| Crystal | Case | Method | ²⁷Al nuclear quadrupole coupling constant (NQCC) [MHz] | Voronoi spin population of the atom [electrons] |
|---|---|---|---|---|
| AlN | vacant N site, charge -2, spin 1/2, about Cs symmetry, nucleus: Al with 4 N at 1.87 to 1.91 Å, 3.35 Å from the atom with the most spin, mean of 2 alike | DD-PBE0 on HSE06 geometries | -3.54 | 0.005 |
| alpha-Al2O3 | substitutional In on the Al site, charge +1, spin 1/2, about C1 symmetry, nucleus: Al with 6 O at 1.82 to 2.00 Å, 1.86 Å from the atom with the most spin | DD-PBE0 on HSE06 geometries | -2.98 | -0.010 |